Task: estimate the rev-vdW-DF2 result for scission of surface-bound Al(CH3)3I into surface-bound Al(CH3)2I and CH3 on the Al termination of θ-CuAl2(001) (remark: this method puts whole depositions too far uphill).
Answer: reaction energy with each species adsorbed separately -0.51 eV

Q: What does binary-encounter-Bethe (BEB) theory on Hartree-Fock orbitals with an ωB97M-V threshold give for gaseous SiMe3(NEt2) (name: (diethylamino)trimethylsilane) (remark: not checked against measurements)?
A: The total electron-impact ionization cross section at 50 eV is 23.3 Å², the total electron-impact ionization cross section at 70 eV is 24.7 Å², the total electron-impact ionization cross section at 100 eV is 24.0 Å², the total electron-impact ionization cross section at 200 eV is 19.0 Å², the total electron-impact ionization cross section at 500 eV is 11.0 Å² and the total electron-impact ionization cross section at 1000 eV is 6.66 Å².

Task: estimate the LAK ΔSCF on r2SCAN geometries result for an O atom (bonded to 3 Hf at 2.06 to 2.14 Å; 5.4 Å into the monoclinic HfO2(001) from the electrode's outer plane) in a stack of monoclinic HfO2(001) film with TaC(001) top and bottom electrodes (remark: atoms' shifts narrowly missed their lab check; one small model of the interface; the shift's zero is unsure by a few tenths of an eV).
Answer: O 1s XPS chemical shift referenced to the average binding energy of sites 3 to 5.5 Å from the metal in monoclinic HfO2(001) -0.29 eV

Q: What does r2SCAN ΔSCF on r2SCAN+rVV10 geometries give for a surface N atom (bonded to H and 3 Ta, and to Hf of the adsorbate; 0.1 Å above the adsorbate-free surface's top heavy atom; one of 2 alike) beside the adsorbed product of the step N-H* + HfCl4 → N-HfCl3* + HCl on θ-TaN(0001), with a full layer of NH in the places of the next N (surface coverage 1.12 nm⁻²) (remark: its lab check passed, but had no case like this; an idealized termination; the slab is probably too thin, so it may be 0.4 eV off; the product may have lower forms)?
A: The N 1s XPS peak position on a Fermi-referenced binding-energy scale calibrated with one measured line is 396.93 eV, the N 1s binding energy shift relative to the substrate peak is -0.97 eV, the N 1s XPS shift due to initial-state effects, measured from the substrate's own peak is -1.28 eV and the core-hole screening contribution to the N 1s BE shift relative to the substrate signal is 0.31 eV.

Task: estimate the r2SCAN+rVV10//rev-vdW-DF2 result for the reaction H2* → 2 H* on Si-terminated tetragonal MoSi2(112) precovered with 3.2 CH per nm² (A = 1.24 nm²) (remark: the same calculation in rev-vdW-DF2 missed its lab check on clean surfaces' barriers; the surface itself rearranges).
Answer: barrier height from the adsorbed reactant to the transition state 0.56 eV, reverse Ea relative to isolated adsorbed products 2.05 eV and transition-state energy referenced to the vapor-phase reactant 0.48 eV

Task: estimate the r²SCAN result for In (I4/mmm, no. 139) (body-centred tetragonal structure, in tension along [100], other stresses relaxed) (remark: in r2SCAN the structure is unstable, or nearly so, even before it's strained; past the peak, where the crystal may have given way).
Answer: length of the most stretched In–In bond at 2.8% tensile strain 3.318 Å

Task: estimate the G0W0 from r2SCAN + r2SCAN+rVV10 relaxation energies result for As at the Al position (As_Al) in AlSb (aluminum antimonide) (F-43m, no. 216) (remark: spin-orbit coupling matters here, and is left out; a charge may not be stable; not converged with the cell's size; not checked against measurements).
Answer: (+/2+) charge transition level above the VBM 0.29 eV

Task: estimate the HSE06 on r2SCAN geometries result for a Zn atom (bonded to 4 O; 3.89 Å from the defect) at interstitial H (charge -1; as H on metal; nearest metals Ga at 1.6 Å, Zn at 2.1 Å, Ga at 2.6 Å, Zn at 2.7 Å and Ga at 3.1 Å) in amorphous oxide with a metal composition of In:Ga:Zn = 1:1:2 (remark: such values missed their lab check; a learned potential made the glass; usually not the lowest form at this charge).
Answer: ⁶⁷Zn quadrupole coupling constant (C_Q) 25.0 MHz